Simulation summary

Formula	Symmetry	Case	Method	Remark	Result
gaseous PbH4	-	name: lead tetrahydride	binary-encounter-Bethe (BEB) theory on G0W0 levels//ωB97X-D3(BJ)	not checked against measurements; too low, as an outer core shell is left out	total electron-impact ionization cross section Q_ion(100 eV) 5.45 Å²; total electron-impact ionization cross section Q_ion(200 eV) 3.90 Å²; total electron-impact ionization cross section Q_ion(500 eV) 2.11 Å²; total electron-impact ionization cross section Q_ion(1000 eV) 1.24 Å²
MoSi2	I4/mmm, No. 139	interstitial Sb (Sb_i) diffusion	DFT-r2SCAN	not checked against measurements; may not be converged with the cell's size	formation energy of the highest transition state for Sb migration, referenced to bulk Sb 10.55 eV
Mo3Si	Pm-3n, No. 223	Cr3Si-type structure, in shear on (011) along [100], other stresses relaxed	DFT-r2SCAN	-	separation of the molybdenum–silicon neighbours most extended by the load when sheared to 17.5% strain 2.899 Å; separation of the molybdenum–silicon neighbours most extended by the load when sheared to 21% strain 2.939 Å; separation of the molybdenum–silicon neighbours most extended by the load when sheared to 24.5% strain 2.978 Å
gas-phase reaction AlFI2 + HI → AlI3 + HF	-	-	transition-state theory with Eckart tunneling on PBE0-D3(BJ)//ωB97X-D3(BJ)	the same calculation in ωB97M-V missed its lab check on rates	log₁₀ of the second-order rate constant (cm³ molecule⁻¹ s⁻¹) in the infinite-pressure limit at 100 °C -13.5; log₁₀ of the second-order rate constant (cm³ molecule⁻¹ s⁻¹) in the infinite-pressure limit at 200 °C -13.2; log₁₀ of the second-order rate constant (cm³ molecule⁻¹ s⁻¹) in the infinite-pressure limit at 300 °C -13.2; log₁₀ of the second-order rate constant (cm³ molecule⁻¹ s⁻¹) in the infinite-pressure limit at 400 °C -13.2